DFT results

| Formula | Symmetry | System | Functional | Result |
|---|---|---|---|---|
| Ta₂CrFe | Fm3̄m | - | r²SCAN | lattice parameter along the a axis 6.107 Å; ρ_calc 13.70 g/cc; ⟨d_NN⟩ 2.644 Å; smallest first-neighbour distance of tantalum 2.644 Å; longest Ta–X distance (X = first-shell neighbor) 2.644 Å |
| IrPdGeSi | Pmn2₁ | - | r²SCAN | lattice parameter along the a axis 3.560 Å; b 5.538 Å; c lattice constant 6.135 Å; ρ_calc 10.96 g/cc; ⟨d_NN⟩ 2.421 Å |
| BiSbSTeSe | Cm | +1% (100) biaxial strain | r2SCAN+D3(BJ) | lattice parameter along the a axis 19.82 Å; b 4.157 Å; c lattice constant 7.243 Å; ρ_calc 6.367 g/cc; ⟨d_NN⟩ 2.800 Å; smallest first-neighbour distance of selenium 2.679 Å |
| GaAl₃P₃Sb | Pmm2 | - | r²SCAN | lattice parameter along the a axis 3.988 Å; b 3.990 Å; c lattice constant 11.30 Å; ρ_calc 3.375 g/cc; ⟨d_NN⟩ 2.420 Å |
| SrCdSn | P63mc | - | GGA-PBEsol | lattice parameter along the a axis 4.936 Å; c lattice constant 7.961 Å; ρ_calc 6.302 g/cc; ⟨d_NN⟩ 3.047 Å |
| Ag₂TeI₆ | P3̄1m | - | HSE06+D3 | lattice parameter along the a axis 7.435 Å; c lattice constant 7.059 Å; ρ_calc 5.429 g/cc; ⟨d_NN⟩ 2.966 Å |
| MgZn₄Se₂Te₃ | I4̄m2 | uniaxial strain ε = -1.2% along [001] | HSE | lattice parameter along the a axis 4.288 Å; c lattice constant 29.57 Å; ρ_calc 5.048 g/cc; ⟨d_NN⟩ 2.587 Å; smallest first-neighbour distance of magnesium 2.580 Å; longest Mg–X distance (X = first-shell neighbor) 2.580 Å |
| In₂BP₃ | I4̄m2 | uniaxial strain ε = +3% along [001] | r²SCAN | lattice parameter along the a axis 3.734 Å; c lattice constant 17.73 Å; ρ_calc 4.478 g/cc; ⟨d_NN⟩ 2.325 Å; smallest first-neighbour distance of phosphorus 2.150 Å; longest P–X distance (X = first-shell neighbor) 2.500 Å |